First-principles data

interstitial O at the Σ27 35.4° asymmetric GB (1 -4 1)/(-11 -4 5) in fcc Ir, site ranked 3 of 123 from the most stable by a learned potential, 1.06 solute atoms per nm² by PBEsol + spin-orbit coupling + Landauer transport (remark: the same calculation in r2SCAN missed its lab check on pure metals' clean boundaries; the solute changed the boundary's structure) => specific resistance added to the clean boundary's -0.005 fΩ m², specific resistance 0.644 fΩ m², mean electron reflection probability (incident from the (1 -4 1) grain) 55.6 %, mean electron reflection probability (incident from the (-11 -4 5) grain) 55.3 %, Landauer conductance per area 0.8609 ×10¹⁵ S/m²
Ru at the Σ11 (332)[1-10] symmetric tilt grain boundary in fcc Cu, substituting for Cu, 3.34 solute atoms per nm² by LAK + Landauer transport (remark: the same calculation in r2SCAN missed its lab check on pure metals' clean boundaries; may not be converged) => specific resistance added to the clean boundary's 0.215 fΩ m², specific resistance 0.402 fΩ m², mean electron reflection probability 31.1 %, Landauer conductance per area 0.7732 ×10¹⁵ S/m²
Mg-decorated Σ9 (114)[1-10] symmetric tilt grain boundary in bcc W, substituting for W, 2.35 solute atoms per nm² by r²SCAN + Landauer transport (remark: this method missed its lab check on pure metals' clean boundaries; the functionals differ widely on the added resistance; may not be converged) => specific resistance added to the clean boundary's 0.13 fΩ m², specific resistance 1.45 fΩ m², mean electron reflection probability 55.8 %, Landauer conductance per area 0.3840 ×10¹⁵ S/m²
Co at the Σ3 (112) symmetric tilt boundary with a [1-10] tilt axis in fcc rhodium, substituting for Rh, 1.41 solute atoms per nm² by r²SCAN + Landauer transport (remark: this method missed its lab check on pure metals' clean boundaries; what a magnetic solute adds depends strongly on the functional; may not be converged) => specific resistance added to the clean boundary's 0.030 fΩ m², specific resistance 0.398 fΩ m², mean electron reflection probability 47.9 %, Landauer conductance per area 1.205 ×10¹⁵ S/m²